| Crystal | Symmetry | Case | Method | Remark | Result |
|---|---|---|---|---|---|
| CdInSbSe | R3m | p-type carriers | r²SCAN+SOC | The undoped crystal's own electrons and holes change the coefficient by 10 μV/K or more up to 10¹⁸ per cm³ at 300 K, up to 10¹⁹ at 600 K and up to 10²⁰ at 900 K, and the second set's often at heavier doping and lower temperature too. Those values, of which some even have their sign reversed, hang on the gap, and on giving electrons and holes the same relaxation time. r2SCAN usually makes a gap too narrow. HSE06 gives these bands a gap of 0.18 eV | S at carrier concentration 1e+18 cm⁻³ and T = 600 K 7 μV/K; S at carrier concentration 1e+19 cm⁻³ and T = 600 K 140 μV/K; S at carrier concentration 1e+20 cm⁻³ and T = 600 K 109 μV/K |
| TbCoSi3 | I4mm | electrons | r²SCAN+SOC | The undoped crystal's own electrons and holes change the coefficient by 10 μV/K or more up to 10²¹ per cm³ at 300 K, up to 10²¹ at 600 K and up to 10²¹ at 900 K, and the second set's often at heavier doping and lower temperature too. Those values, of which some even have their sign reversed, hang on the overlap, and on giving electrons and holes the same relaxation time | S at carrier concentration 1e+18 cm⁻³ and T = 600 K 0 μV/K; S at carrier concentration 1e+19 cm⁻³ and T = 600 K 0 μV/K; S at carrier concentration 1e+20 cm⁻³ and T = 600 K 0 μV/K; S at carrier concentration 1e+21 cm⁻³ and T = 600 K -2 μV/K |
| zinc blende MgSe | - | conduction electrons | r²SCAN+SOC | - | S at carrier concentration 1e+18 cm⁻³ and T = 600 K -388 μV/K; S at carrier concentration 1e+19 cm⁻³ and T = 600 K -200 μV/K; S at carrier concentration 1e+20 cm⁻³ and T = 600 K -69 μV/K |
| Sr2WN3 | P-1 | conduction electrons | r²SCAN+SOC | The undoped crystal's own electrons and holes change the coefficient by 10 μV/K or more up to 10¹⁸ per cm³ at 900 K, and the second set's often at heavier doping and lower temperature too. Those values hang on the gap, and on giving electrons and holes the same relaxation time. r2SCAN usually makes a gap too narrow. HSE06 gives these bands a gap of 1.71 eV | S at carrier concentration 1e+18 cm⁻³ and T = 600 K -612 μV/K; S at carrier concentration 1e+19 cm⁻³ and T = 600 K -414 μV/K; S at carrier concentration 1e+20 cm⁻³ and T = 600 K -223 μV/K; S at carrier concentration 1e+21 cm⁻³ and T = 600 K -71 μV/K |
| Sr6YAl(BO3)6 | R-3 | electrons | HSE06+SOC | - | S at carrier concentration 1e+18 cm⁻³ and T = 600 K -495 μV/K; S at carrier concentration 1e+19 cm⁻³ and T = 600 K -300 μV/K; S at carrier concentration 1e+20 cm⁻³ and T = 600 K -126 μV/K |
| spinel Mg2GeO4 | - | conduction electrons | r²SCAN+SOC | - | S at carrier concentration 1e+18 cm⁻³ and T = 600 K -450 μV/K; S at carrier concentration 1e+19 cm⁻³ and T = 600 K -256 μV/K; S at carrier concentration 1e+20 cm⁻³ and T = 600 K -95 μV/K |
| AgZnInTe3 | Cm | p-type carriers | r²SCAN+SOC | The undoped crystal's own electrons and holes change the coefficient by 10 μV/K or more up to 10¹⁸ per cm³ at 600 K and up to 10¹⁹ at 900 K, and the second set's often at heavier doping and lower temperature too. Those values hang on the gap, and on giving electrons and holes the same relaxation time. r2SCAN usually makes a gap too narrow. HSE06 gives these bands a gap of 0.87 eV | S at carrier concentration 1e+18 cm⁻³ and T = 600 K 513 μV/K; S at carrier concentration 1e+19 cm⁻³ and T = 600 K 351 μV/K; S at carrier concentration 1e+20 cm⁻³ and T = 600 K 180 μV/K; S at carrier concentration 1e+21 cm⁻³ and T = 600 K 53 μV/K |
| Sr(BF4)2 | P-3m1 | holes | r²SCAN+SOC | The holes are so heavy that they may hop rather than move in bands, which the calculation assumes | S at carrier concentration 1e+18 cm⁻³ and T = 600 K 883 μV/K; S at carrier concentration 1e+19 cm⁻³ and T = 600 K 685 μV/K; S at carrier concentration 1e+20 cm⁻³ and T = 600 K 486 μV/K; S at carrier concentration 1e+21 cm⁻³ and T = 600 K 289 μV/K |
| Ag5PTe2S4 | Amm2 | conduction electrons | HSE06+SOC | - | S at carrier concentration 1e+18 cm⁻³ and T = 600 K -40 μV/K; S at carrier concentration 1e+19 cm⁻³ and T = 600 K -76 μV/K; S at carrier concentration 1e+20 cm⁻³ and T = 600 K -146 μV/K; S at carrier concentration 1e+21 cm⁻³ and T = 600 K -1 μV/K |
| BiCuW2O8 | P-1 | p-type carriers | HSE06+SOC | - | S at carrier concentration 1e+18 cm⁻³ and T = 600 K 755 μV/K; S at carrier concentration 1e+19 cm⁻³ and T = 600 K 556 μV/K; S at carrier concentration 1e+20 cm⁻³ and T = 600 K 358 μV/K; S at carrier concentration 1e+21 cm⁻³ and T = 600 K 160 μV/K |
| low-cristobalite AlPO4 | - | conduction electrons | HSE06+SOC | - | S at carrier concentration 1e+18 cm⁻³ and T = 600 K -505 μV/K; S at carrier concentration 1e+19 cm⁻³ and T = 600 K -309 μV/K; S at carrier concentration 1e+20 cm⁻³ and T = 600 K -132 μV/K |
| BaSr2AlO4F | I4/mcm | conduction electrons | r²SCAN+SOC | - | S at carrier concentration 1e+18 cm⁻³ and T = 600 K -666 μV/K; S at carrier concentration 1e+19 cm⁻³ and T = 600 K -468 μV/K; S at carrier concentration 1e+20 cm⁻³ and T = 600 K -274 μV/K; S at carrier concentration 1e+21 cm⁻³ and T = 600 K -102 μV/K |
| bronze-phase TiO2 | - | p-type carriers | HSE06+SOC | The holes are so heavy that they may hop rather than move in bands, which the calculation assumes | S at carrier concentration 1e+18 cm⁻³ and T = 600 K 843 μV/K; S at carrier concentration 1e+19 cm⁻³ and T = 600 K 644 μV/K; S at carrier concentration 1e+20 cm⁻³ and T = 600 K 446 μV/K; S at carrier concentration 1e+21 cm⁻³ and T = 600 K 252 μV/K |
| Cu2ZnSiTe2Se2 | C2 | holes | r²SCAN+SOC | The undoped crystal's own electrons and holes change the coefficient by 10 μV/K or more up to 10¹⁸ per cm³ at 600 K and up to 10¹⁹ at 900 K, and the second set's often at heavier doping and lower temperature too. Those values, of which some even have their sign reversed, hang on the gap, and on giving electrons and holes the same relaxation time. r2SCAN usually makes a gap too narrow. HSE06 gives these bands a gap of 1.24 eV | S at carrier concentration 1e+18 cm⁻³ and T = 600 K 590 μV/K; S at carrier concentration 1e+19 cm⁻³ and T = 600 K 406 μV/K; S at carrier concentration 1e+20 cm⁻³ and T = 600 K 228 μV/K; S at carrier concentration 1e+21 cm⁻³ and T = 600 K 106 μV/K |
| kesterite Cu2ZnGeS4 | - | p-type carriers | HSE06+SOC | - | S at carrier concentration 1e+18 cm⁻³ and T = 600 K 683 μV/K; S at carrier concentration 1e+19 cm⁻³ and T = 600 K 486 μV/K; S at carrier concentration 1e+20 cm⁻³ and T = 600 K 294 μV/K; S at carrier concentration 1e+21 cm⁻³ and T = 600 K 125 μV/K |
| cubic perovskite CsCaBr3 | Pm-3m | p-type carriers | r²SCAN+SOC | - | S at carrier concentration 1e+18 cm⁻³ and T = 600 K 757 μV/K; S at carrier concentration 1e+19 cm⁻³ and T = 600 K 559 μV/K; S at carrier concentration 1e+20 cm⁻³ and T = 600 K 362 μV/K; S at carrier concentration 1e+21 cm⁻³ and T = 600 K 176 μV/K |
| GeSeS | P2_1/c | p-type carriers | r²SCAN+SOC | - | S at carrier concentration 1e+18 cm⁻³ and T = 600 K 739 μV/K; S at carrier concentration 1e+19 cm⁻³ and T = 600 K 542 μV/K; S at carrier concentration 1e+20 cm⁻³ and T = 600 K 349 μV/K; S at carrier concentration 1e+21 cm⁻³ and T = 600 K 174 μV/K |
| SrBiF5 | C2/c | holes | HSE06+SOC | - | S at carrier concentration 1e+18 cm⁻³ and T = 600 K 687 μV/K; S at carrier concentration 1e+19 cm⁻³ and T = 600 K 489 μV/K; S at carrier concentration 1e+20 cm⁻³ and T = 600 K 290 μV/K; S at carrier concentration 1e+21 cm⁻³ and T = 600 K 99 μV/K |
| SnO2 | Pbcn | conduction electrons | r²SCAN+SOC | - | S at carrier concentration 1e+18 cm⁻³ and T = 600 K -389 μV/K; S at carrier concentration 1e+19 cm⁻³ and T = 600 K -200 μV/K; S at carrier concentration 1e+20 cm⁻³ and T = 600 K -65 μV/K |
| alpha-BeH2 | Ibam | electrons | r²SCAN+SOC | - | S at carrier concentration 1e+18 cm⁻³ and T = 600 K -557 μV/K; S at carrier concentration 1e+19 cm⁻³ and T = 600 K -360 μV/K; S at carrier concentration 1e+20 cm⁻³ and T = 600 K -177 μV/K; S at carrier concentration 1e+21 cm⁻³ and T = 600 K -83 μV/K |
| BaSrZn2F8 | I-4 | conduction electrons | r²SCAN+SOC | - | S at carrier concentration 1e+18 cm⁻³ and T = 600 K -509 μV/K; S at carrier concentration 1e+19 cm⁻³ and T = 600 K -313 μV/K; S at carrier concentration 1e+20 cm⁻³ and T = 600 K -136 μV/K |
| NASICON-type BaZr4(PO4)6 | - | conduction electrons | HSE06+SOC | The electrons are so heavy that they may hop rather than move in bands, which the calculation assumes | S at carrier concentration 1e+18 cm⁻³ and T = 600 K -752 μV/K; S at carrier concentration 1e+19 cm⁻³ and T = 600 K -553 μV/K; S at carrier concentration 1e+20 cm⁻³ and T = 600 K -355 μV/K; S at carrier concentration 1e+21 cm⁻³ and T = 600 K -156 μV/K |
| Ba2HfTiO6 | P4mm | holes | HSE06+SOC | - | S at carrier concentration 1e+18 cm⁻³ and T = 600 K 718 μV/K; S at carrier concentration 1e+19 cm⁻³ and T = 600 K 520 μV/K; S at carrier concentration 1e+20 cm⁻³ and T = 600 K 323 μV/K; S at carrier concentration 1e+21 cm⁻³ and T = 600 K 140 μV/K |
| Cs2PaF7 | C2/c | electrons | r²SCAN+SOC | The electrons are so heavy that they may hop rather than move in bands, which the calculation assumes | S at carrier concentration 1e+18 cm⁻³ and T = 600 K -890 μV/K; S at carrier concentration 1e+19 cm⁻³ and T = 600 K -692 μV/K; S at carrier concentration 1e+20 cm⁻³ and T = 600 K -493 μV/K; S at carrier concentration 1e+21 cm⁻³ and T = 600 K -298 μV/K |
| alpha-MgCl2 | R-3m | p-type carriers | r²SCAN+SOC | - | S at carrier concentration 1e+18 cm⁻³ and T = 600 K 714 μV/K; S at carrier concentration 1e+19 cm⁻³ and T = 600 K 516 μV/K; S at carrier concentration 1e+20 cm⁻³ and T = 600 K 320 μV/K; S at carrier concentration 1e+21 cm⁻³ and T = 600 K 145 μV/K |
| In2Te5 | C2/m | conduction electrons | r²SCAN+SOC | The undoped crystal's own electrons and holes change the coefficient by 10 μV/K or more up to 10¹⁸ per cm³ at 900 K, and the second set's often at heavier doping and lower temperature too. Those values hang on the gap, and on giving electrons and holes the same relaxation time. r2SCAN usually makes a gap too narrow. HSE06 gives these bands a gap of 1.07 eV | S at carrier concentration 1e+18 cm⁻³ and T = 600 K -512 μV/K; S at carrier concentration 1e+19 cm⁻³ and T = 600 K -320 μV/K; S at carrier concentration 1e+20 cm⁻³ and T = 600 K -158 μV/K; S at carrier concentration 1e+21 cm⁻³ and T = 600 K -55 μV/K |
| Sr(H2PO2)2 | C2/c | electrons | r²SCAN+SOC | - | S at carrier concentration 1e+18 cm⁻³ and T = 600 K -728 μV/K; S at carrier concentration 1e+19 cm⁻³ and T = 600 K -530 μV/K; S at carrier concentration 1e+20 cm⁻³ and T = 600 K -333 μV/K; S at carrier concentration 1e+21 cm⁻³ and T = 600 K -151 μV/K |
| SnBS3 | P2_1/c | conduction electrons | HSE06+SOC | - | S at carrier concentration 1e+18 cm⁻³ and T = 600 K -589 μV/K; S at carrier concentration 1e+19 cm⁻³ and T = 600 K -392 μV/K; S at carrier concentration 1e+20 cm⁻³ and T = 600 K -205 μV/K; S at carrier concentration 1e+21 cm⁻³ and T = 600 K -68 μV/K |
| HfZr2Ni4Sb4 | I-42m | p-type carriers | r²SCAN+SOC | The undoped crystal's own electrons and holes change the coefficient by 10 μV/K or more up to 10¹⁸ per cm³ at 600 K and up to 10¹⁹ at 900 K, and the second set's often at heavier doping and lower temperature too. Those values, of which some even have their sign reversed, hang on the gap, and on giving electrons and holes the same relaxation time. HSE06 gives these bands a gap of 0.82 eV | S at carrier concentration 1e+18 cm⁻³ and T = 600 K 663 μV/K; S at carrier concentration 1e+19 cm⁻³ and T = 600 K 530 μV/K; S at carrier concentration 1e+20 cm⁻³ and T = 600 K 335 μV/K; S at carrier concentration 1e+21 cm⁻³ and T = 600 K 156 μV/K |
| Ba2LuNbO6 | Fm-3m | electrons | r²SCAN+SOC | - | S at carrier concentration 1e+18 cm⁻³ and T = 600 K -736 μV/K; S at carrier concentration 1e+19 cm⁻³ and T = 600 K -538 μV/K; S at carrier concentration 1e+20 cm⁻³ and T = 600 K -340 μV/K; S at carrier concentration 1e+21 cm⁻³ and T = 600 K -148 μV/K |
| CuGa5S8 | P-42m | conduction electrons | r²SCAN+SOC | - | S at carrier concentration 1e+18 cm⁻³ and T = 600 K -422 μV/K; S at carrier concentration 1e+19 cm⁻³ and T = 600 K -236 μV/K; S at carrier concentration 1e+20 cm⁻³ and T = 600 K -122 μV/K |
| InPO4 | Pnma | electrons | HSE06+SOC | - | S at carrier concentration 1e+18 cm⁻³ and T = 600 K -469 μV/K; S at carrier concentration 1e+19 cm⁻³ and T = 600 K -274 μV/K; S at carrier concentration 1e+20 cm⁻³ and T = 600 K -107 μV/K |